First-principles data

* MgCd3Zn6S10 (space group Pm): PBEsol orientationally averaged effective hole mass (harmonic average) 0.491 m₀